Computed values

With hybrid DFT (HSE06), we obtain for Cl6 Cs1 Pb1 Tl1(11-20) (P312) (7.2 Å film) an ionization potential of 7.78 eV.

Calculations on Na2 O4 Rb1 Sb1(100) (I-42m) (5.9 Å film) with MS-PBEl yield an ionization potential of 5.70 eV.